Simulation summary

| Compound | Symmetry | System | Method | Remark | Result | experiment |
|---|---|---|---|---|---|---|
| RbAlS2 | Ama2 | neutral Al vacancy, 48-atom cell | r²SCAN | - | M<sub>tot</sub> per cell 1 μB; maximum spin magnetic moment on a single atom 0.175 μB | - |
| TlCNS | Pbcm, orthorhombic | (010) surface plane, 6.7 Å thin film | PET-MAD-S 1.6 (machine-learned potential) | - | surface energy 0.2 J/m2 | - |
| Na<sub>3</sub>H<sub>2</sub>I | Immm, orthorhombic | (100) surface plane, 8.6 Å thin film | HSE06 | - | IP 5.5 eV | - |
| Tl2PdHgCl6 | C2/m | - | r²SCAN | - | directionally averaged hole effective mass (harmonic mean) 2.085 m_e | - |
| NbAuAl | P-6m2, hexagonal | (11-20) surface plane, 6.6 Å thin film | MS-B86bl | doubtful: it includes the strain energy of another functional's geometry | surface energy 1.8 J/m2 | - |
| Ca2Pd2Sn3Ge | Cm | - | PET-MAD-S 1.6 (machine-learned potential) | - | bulk modulus K 64 GPa | - |
| HfTiZn<sub>2</sub> | Fm-3m, cubic | Hg on the Zn site, 1 of 16 replaced | PBEsol | - | D(E) averaged from about 0.4 eV below to about 0.4 eV above E<sub>F</sub> 0.640 states/eV per atom | - |
| Cs<sub>2</sub>AgAuCl<sub>2</sub>Br<sub>4</sub> | I4/mmm, tetragonal | - | PET-OMat-S+D3(BJ) (machine-learned potential) | without LO-TO splitting | highest-frequency Γ mode without LO–TO splitting 294 1/cm | - |
| ScZr<sub>2</sub>N<sub>3</sub> | - | film, in (10-10) orientation,, roughly 11 Å in thickness, a {211} face of the cubic parent, outermost nitrogen substituted with phosphorus | HSE06 | - | D(E) averaged from about 0.2 eV below to about 0.2 eV above E<sub>F</sub> 0.324 states/eV per atom | - |
| Sr3CaFe4O12 | Amm2 | - | HSE12 | - | D(E) averaged from about 0.4 eV below to about 0.4 eV above E<sub>F</sub> 0.066 states/eV per atom; spin polarization near the Fermi level 99.93 %; maximum spin magnetic moment on a single atom 3.724 μB | - |
| SnSi3 | P3m1 | - | WC | - | D(E) averaged from about 0.4 eV below to about 0.4 eV above E<sub>F</sub> 0.103 states/eV per atom | - |
| Pb<sub>3</sub>SnSSe<sub>3</sub> | Pmm2, orthorhombic | neutral Se vacancy (site 3 of 3), 32-atom supercell, referenced to the pure elements | optPBE-vdW | doubtful: it includes the strain energy of another functional's geometry | energy of formation 2.1 eV | - |
| AsP<sub>5</sub> | Cm, monoclinic | freestanding sheet, number of layers: 1 | sX-LDA | doubtful | electron affinity (EA) 4.2 eV | - |
| Sc2IrInO8 | Cmmm | - | TM | - | D(E) averaged from about 0.4 eV below to about 0.4 eV above E<sub>F</sub> 0.424 states/eV per atom | - |
| BaCaGe | Pnma, orthorhombic | Mg on the Ca site, 1 of 8 replaced | GW (G0W0 from r2SCAN) | - | theoretical width of the largest electronic gap close to E<sub>F</sub> 0.693 eV; theoretical energy separation between the highest filled and lowest empty states 0.693 eV | - |
| Mg<sub>2</sub>Cd<sub>2</sub>Zn<sub>4</sub>Te<sub>5</sub>Se<sub>3</sub> | Pm, monoclinic | - | r²SCAN | - | theoretical E<sub>gap</sub> 1.3 eV | - |
| pseudo-hollandite TlCr<sub>5</sub>Se<sub>8</sub> | - | neutral Tl self-interstitial, 28-atom supercell, referenced to the pure elements | SCAN+rVV10 | doubtful: it includes the strain energy of another functional's geometry | energy of formation 1.0 eV | - |
| LaCu<sub>2</sub>Sb<sub>2</sub> | Cmme, orthorhombic | Bi on the Sb site (4-fold site), 1 of 12 replaced | PBEsol | - | D(E) averaged from about 0.4 eV below to about 0.4 eV above E<sub>F</sub> 0.308 states/eV per atom | - |
| In<sub>2</sub>GaPSb<sub>2</sub> | I-4m2, tetragonal | (100) surface plane, 10.9 Å thin film | r²SCAN | - | surface energy 0.5 J/m2 | - |
| CaMg<sub>2</sub>Pt<sub>9</sub> | R-3m, rhombohedral | neutral Pt vacancy (6-fold site), 36-atom supercell, referenced to the pure elements | HSE06 | doubtful: it includes the strain energy of another functional's geometry | energy of formation 1.9 eV | - |
| Be<sub>2</sub>Nb<sub>3</sub> | P4/mbm, tetragonal | - | r²SCAN | - | D(E) averaged from about 0.4 eV below to about 0.4 eV above E<sub>F</sub> 0.898 states/eV per atom | - |
| BaTiO<sub>3</sub> | C2/c, monoclinic | - | r2SCAN+D3(BJ)-ATM | - | theoretical direct gap E<sub>g</sub>,dir 4.602 eV | BaTiO3 (tetragonal, P4mm): smallest direct gap 3.05 eV (single crystal, 298 K, from k^2 extrapolation, optical absorption edge) |
| Ta<sub>4</sub>VN<sub>5</sub> | P-6m2, hexagonal | Ni on the vanadium site, 1 of 4 replaced | r²SCAN | - | unit-cell parameter a 2.923 Å; length of lattice vector c 14.11 Å; avg. dopant–NN distance (6 neighbors) 2.239 Å; lattice volume change on a per-atom basis 0.735 % | - |
| V<sub>2</sub>Mo<sub>2</sub>Al<sub>3</sub> | R-3m, rhombohedral | (0001) surface plane, 18.4 Å thin film | r²SCAN | - | average nearest-neighbour interatomic distance 2.577 Å; slab thickness between the outermost nuclei 17.49 Å; closest atom–atom distance 2.456 Å | - |